Computed values

monoclinic diarsenic triselenide in P2_1/c, Co interstitial (Co_i) by r2SCAN+rVV10 => distance from the Co atom to its nearest neighbour, Se (charge +1) 2.50 Å, distance from the Co atom to its nearest neighbour, Se (charge 0) 2.29 Å, distance from the Co atom to its nearest neighbour, As (charge -1) 2.25 Å, distance from the Co atom to its nearest neighbour, As (charge -2) 2.31 Å
zircon-type hafnium(IV) silicate, B-for-Si substitution next to a Si antisite on the Hf site (B_Si–Si_Hf), charge -2, Cs symmetry, local vibrational mode: the highest of 3, in a phonon gap by PBEsol at r2SCAN's lattice (remark: its lab check passed, but had no case like this) => harmonic wavenumber 813 cm-1